First-principles data

Within r2SCAN+rVV10, ZrCu₂NaCl₈ [P1̄, #2] is found to have an electron effective mass along a direction 7° from [111] of 3.7 m₀, an electron effective mass at 16° from the b axis of 4.4 m₀ and an electron effective mass along a direction 18° from [101̄] of 12 m₀.
Within r2SCAN+rVV10, HgRb₆S₄ [P6₃mc, #186] is found to have an electron effective mass in the ab plane of 0.36 m₀ and an electron effective mass me* along the c direction of 0.43 m₀.
Within r2SCAN+U, Li2NiCo(PO4)2 [P21/m] is found to have an effective mass of electrons along the crystallographic b axis of 11 m₀.
ordered VBr₁.₅Cl₀.₅ [C2/m, #12] was studied in r2SCAN+U+rVV10, where its effective mass of electrons along the crystallographic b axis equals 1.4 m₀ and its electron effective mass me* along the c direction equals 2.6 m₀.